Simulation summary

At the r2SCAN+rVV10 level, HfTa₂Te₆ (C2/m) shows a ΔE_f of -0.57 eV atom⁻¹. At the r2SCAN with HSE06 band edges level, a v_Sb center in weberite Ca₂Sb₂O₇ (4d site at (0.25, 0.25, 0.75), at the chemical potential limit giving the lowest defect formation energy) shows a ΔE_f(q = -5) with the Fermi energy at the VBM of 20.24 eV. According to r²SCAN, a TaNbO₄(110) slab (C2/m) (O termination above O and Ta) has a surface energy per unit area of 1.12 J/m^2. According to HSE, the (001) surface of AgCuHgSiSe4 (I-4) (ending in Ag (out of AgCu) over 2 Se, from the bulk band edges) has an ionisation energy of 5.29 eV. At the r²SCAN level, a PuCoAl(011) slab (Amm2) (Pu termination above Co, Al and PuCoAl) shows an outward relaxation of surface Pu atoms relative to the slab center of -0.21 Å. At the r2SCAN+rVV10 with HSE06 band edges level, a Li_Hg center in MgHgSe₂ (P4̄m2) (growth conditions most conducive to defect formation) shows a defect formation energy E^f for a mid-gap Fermi level of 0.37 eV. According to r²SCAN, a Ta₄N₅(101) slab (I4/m) (N termination above Ta) has a mean in-plane tensile surface stress of -0.4 N/m. According to r2SCAN+U, the (10-1) surface of Cr(BF4)2 (C2/c) (ending in F over F and B) has a mean in-plane tensile surface stress of 0.3 N/m. According to HSE, migration of the Si_Zn–v_Zn pair in wurtzite ZnO (P6₃mc) (neutral) has a migration barrier in the (0 0 1) plane of 2.63 eV. According to r2SCAN+rVV10 with HSE06 band edges, F on Se's site in Cu2CdSnTeSe3 (Cm) (site 2a at 0.88 0 0.77, in the growth that favours it most) has a ΔE_f(q = +1) with the Fermi energy at the VBM of 1.00 eV and a ΔE_f(q = -1) with the Fermi energy at the VBM of 1.79 eV. At the r²SCAN level, a neutral v_Ti center in TiCoAs (Pnma) (Ti-rich regime) shows an unrelaxed formation energy E_f of 2.79 eV. At the r2SCAN with HSE06 band edges level, Zr on Ho's site in HoAl3(BO3)4 (R32) (remark: 4f levels left out) shows a (−2/−3) level relative to the valence band maximum of 7.35 eV and a (−2/−3) level's depth below the conduction band minimum of 0.17 eV. At the HSE level, a S_O center in SbPO₄ (P2₁/m) (reduced coordinates (0.39, 0.25, 0.55), position 2e) shows a (+1/0) level relative to the valence band maximum of 0.80 eV and a (+1/0) level's depth below the conduction band minimum of 4.67 eV. At the HSE level, a Ge₄SeS₃(001) slab (Pm) (S termination above Ge, Ge and Se, from the bulk band edges) shows an ionisation energy of 5.27 eV. According to r²SCAN, a small hole polaron in wadsleyite (Mg₂SiO₄) has an energy gain upon self-trapping of 1.04 eV, a level energy relative to the VBM (E − E_VBM) of 2.51 eV, a structural distortion energy ΔE_dist of 1.47 eV and an activation energy for hopping of 0.11 eV. At the r2SCAN with HSE06 band edges level, Ti on Ta's site in Sr2YTaO6 (P21/c) (remark: further charges may be stable) shows a (0/−1) level relative to the valence band maximum of 1.25 eV, a (0/−1) level's depth below the conduction band minimum of 4.23 eV, a (−1/−2) level relative to the valence band maximum of 5.26 eV and a (−1/−2) level's depth below the conduction band minimum of 0.22 eV. According to HSE, a Gd₁₁Y₅O₂₄(211̄) slab (C2) (3 O termination above 3 O, 3 O, 3 O and 6 Gd, from the bulk band edges) has a conduction band minimum below the vacuum level of 1.38 eV. At the r²SCAN level, an In₂Si₂O₇(010) slab (C2/m) (In termination above 2 O) shows a surface energy per unit area of 1.44 J/m^2. According to r²SCAN, a sulfoapatite Ba₁₀(PO₄)₆S(011̄1) slab (O termination above Ba, O, O, PO, Ba, O, Ba, O, P and BaO₃, from the bulk band edges) has a conduction band minimum below the vacuum level of 0.69 eV. At the r2SCAN with HSE06 band edges level, Pb on Bi's site in BiB3O6 (Pca21) shows a (0/−1) level relative to the valence band maximum of 1.26 eV and a (0/−1) level's depth below the conduction band minimum of 4.12 eV. At the r²SCAN level, a Ga₂GeO₄(010) slab (Ama2) (Ge termination above 2 O and, on the other side, 2 Ga termination above 3 O) shows a mean surface energy γ of 0.80 J/m^2, an energy of occupied surface states above the valence band maximum of 0.12 eV, a lowest empty surface level below the bottom of the conduction band of 0.76 eV and a mean direction-averaged surface stress (tensile positive) of -0.1 N/m. According to r²SCAN, a ScNiRu(011) slab (Imma) (half a plane of Sc termination above Ru and, on the other side, half a plane of Sc termination above Ni₂Ru) has a mean surface energy γ of 2.33 J/m^2 and a mean direction-averaged surface stress (tensile positive) of 2.6 N/m. At the r2SCAN+rVV10 with HSE06 band edges level, a F_Se center in Mg₂TeSe (Cm) (position 2a, x/a = 0.93, y/b = 0, z/c = 0.29) shows a (+1/0) level relative to the valence band maximum of 2.20 eV, a (+1/0) level's depth below the conduction band minimum of 0.81 eV, a (0/−1) level relative to the valence band maximum of 2.40 eV and a (0/−1) level's depth below the conduction band minimum of 0.62 eV. At the HSE level, a Fᵢ center in CdSnF₆ (R3̄) shows a (+1/0) level relative to the valence band maximum of 1.15 eV, a (+1/0) level's depth below the conduction band minimum of 5.10 eV, a (0/−1) level relative to the valence band maximum of 2.35 eV and a (0/−1) level's depth below the conduction band minimum of 3.90 eV.